Calculated properties

HgBiO<sub>2</sub>Br (C2/c), temperature: 300, doping: 18 | scattering in proportion to the density of states in r²SCAN with spin-orbit coupling | S (n<sub>e</sub> = 10¹⁸ cm⁻³, T = 300 K, τ⁻¹ ∝ DOS) -347 μV K⁻¹ | S (p = 10¹⁸ cm⁻³, T = 300 K, τ⁻¹ ∝ DOS) 579 μV K⁻¹